| crystal | space group | system | method | remark | result |
|---|---|---|---|---|---|
| monoclinic HfO2 | No. 14 | complex of tantalum incorporated on the hafnium sublattice and carbon incorporated on the oxygen sublattice (TaHf–CO), charge +2, spin 1/2, on the O site with 3 Hf at a mean 2.08 Å, about C1 symmetry, nucleus: O with 1 C at 1.44 Å, 1 Ta at 2.19 Å and 2 Hf at 2.22 to 2.23 Å, 1.44 Å from the atom with the most spin | r2SCAN on HSE06 geometries | in a test radical the isotropic part was over 25% off the all-electron value | isotropic hyperfine parameter a for ¹⁷O -20.5 MHz; anisotropic ¹⁷O hyperfine coupling constant b (A∥ = a + 2b) -11.3 MHz |
| alpha-Al2O3 | - | complex of silicon incorporated on the aluminum sublattice and nitrogen incorporated on the oxygen sublattice (SiAl–NO), charge -1, spin 1/2, about C1 symmetry, nucleus: O with 3 Al at 1.78 to 1.90 Å, 2.36 Å from the atom with the most spin | DD-PBE0 on HSE06 geometries | this charge is never the stable one | isotropic hyperfine parameter a for ¹⁷O -73.3 MHz; anisotropic ¹⁷O hyperfine coupling constant b (A∥ = a + 2b) -9.70 MHz; electric quadrupole interaction constant eQV_zz/h of O-17 2.49 MHz; atomic spin population (Voronoi partitioning) 0.071 electrons |
| HfZrO4 | Pc | Y on Hf's site, polar orthorhombic phase, Hf and Zr in alternate (001) planes, charge 0, spin 1/2, about C1 symmetry, nucleus: O with 2 Hf at 2.06 to 2.12 Å and 1 Zr at 2.18 Å, 2.7 Å from the atom with the most spin | PBEsol on HSE06 geometries | a lower, rearranged state exists; the defect's images may have set the spin's place | isotropic hyperfine parameter a for ¹⁷O -4.79 MHz; anisotropic ¹⁷O hyperfine coupling constant b (A∥ = a + 2b) -11.8 MHz; electric quadrupole interaction constant eQV_zz/h of O-17 0.77 MHz; atomic spin population (Voronoi partitioning) 0.075 electrons |
| baddeleyite (ZrO2) | - | complex of hafnium incorporated on the zirconium sublattice and germanium incorporated on the zirconium sublattice (HfZr–GeZr), charge +1, spin 1/2, about C1 symmetry, nucleus: O with 1 Hf at 2.13 Å and 2 Zr at 2.21 to 2.22 Å, with the most spin | r2SCAN on HSE06 geometries | in a test radical the isotropic part was over 25% off the all-electron value | isotropic hyperfine parameter a for ¹⁷O -87.9 MHz; anisotropic ¹⁷O hyperfine coupling constant b (A∥ = a + 2b) -107 MHz |
| monoclinic Ga2O3 | - | complex of nitrogen incorporated on the oxygen sublattice and lithium incorporated on the gallium sublattice (NO–LiGa), charge +1, spin 1, on the Ga site with 4 O at a mean 1.84 Å and the O site with 3 Ga at a mean 1.91 Å, about C1 symmetry, nucleus: O with 3 Ga at 1.80 to 1.95 Å, 2.67 Å from the atom with the most spin | HSE | - | isotropic hyperfine parameter a for ¹⁷O -1.12 MHz; anisotropic ¹⁷O hyperfine coupling constant b (A∥ = a + 2b) -2.56 MHz; electric quadrupole interaction constant eQV_zz/h of O-17 5.23 MHz; η 0.59; atomic spin population (Voronoi partitioning) 0.026 electrons; p-orbital spin population in the atom's PAW sphere 0.021 electrons |